{"compound": "Pb2ZrSnO6", "space_group": "R3m, #160", "system": "-0.75% axial strain in the [0001] direction", "method": "DFT-PBE", "lattice constant a [Å]": 5.898, "lattice constant c [Å]": 14.56, "density [g/cm³]": 8.180, "mean distance to the nearest neighbour [Å]": 2.139, "shortest distance from Sn to its first shell of neighbours [Å]": 2.053, "longest distance from Sn to its first shell of neighbours [Å]": 2.130}